Calculations on Sb on Si's site next to Se on Si's site in diamond cubic Si in Fd-3m (charge 0, spin 1/2, about C3v symmetry, nucleus: Si with 4 Si at 2.36 Å, 3.67 Å from the atom with the most spin, mean of 6 alike) with PBEsol on HSE06 geometries (remark: probably depends on the cell's size; the isotropic part lacks core polarization) yield an isotropic ²⁹Si hyperfine coupling a of -11.1 MHz and an axial ²⁹Si hyperfine coupling b (A∥ = a + 2b) of -0.52 MHz.
With PBEsol on HSE06 geometries, we obtain for Sn on Ge's site next to a vacancy of Si in zinc-blende SiGe in F-43m (an ordered alloy, charge -1, spin 1/2, about Cs symmetry, nucleus: Si with 3 Ge at 2.39 to 2.45 Å and 1 Sn at 2.73 Å, 4.25 Å from the atom with the most spin) (remark: sensitive to the k-mesh; rough, as it's sensitive to the k-mesh; the isotropic part lacks core polarization) an isotropic ²⁹Si hyperfine coupling a of 12.5 MHz and an axial ²⁹Si hyperfine coupling b (A∥ = a + 2b) of 1.21 MHz.